Calculated properties

formula  symmetry  method  result
Li7Ga3C18  P3m1  r2SCAN+rVV10  total magnetic moment per atom 0.00 μB/atom
tetragonal HfMgAs2  I4_1/amd  r2SCAN  volumetric mass density 7.15 g/cm3; decomposition energy (negative if stable) 21 meV atom⁻¹; cohesive energy per atom 4.36 eV per atom; density of states at the Fermi energy 0.07 per eV per atom